DFT results

When Bi7Ni4AsO24 in P2/c is calculated with HSE06, the energy of formation is -0.91 eV/atom.

We ran r2SCAN+rVV10 on TlAc3O3 in C2/m and found that its energy of formation is -2.75 eV/atom.

When La31IrO48 in R-3 is calculated with HSE06, the energy of formation is -3.42 eV/atom.

We ran r2SCAN on Cs2Br in P42/mnm and found that its energy of formation is -1.29 eV/atom.

We ran r2SCAN+rVV10 on ordered NbPtIn0.75Ga0.25 in Pmm2 and found that its energy of formation is -0.46 eV/atom.

When hexagonal beryllium nitride is calculated with HSE06, the energy of formation is -1.12 eV/atom. Experiment gives Be3N2 (P63/mmc) a formation enthalpy of -571.1 kJ/mol (hexagonal, 298.15 K).

We ran r2SCAN+rVV10 on Pb3VO4(PO4) in R3m and found that its energy of formation is -2.10 eV/atom.

We ran r2SCAN+rVV10 on MnHf3Se7 in Pnma and found that its energy of formation is -1.42 eV/atom.

When ordered ZnSe0.875S0.125 in F-43m is calculated with r2SCAN, the energy of formation is -0.86 eV/atom.

When LaPt3Se4 in Pm-3n is calculated with LDA, the energy of formation is -0.77 eV/atom.

When Ti6W3Re3C12H in P-62m (no spin) is calculated with r2SCAN, the energy of formation is -0.37 eV/atom.

We ran r2SCAN+rVV10 on Tl4Ag3AuTi2Te8 in P222 and found that its energy of formation is -0.41 eV/atom.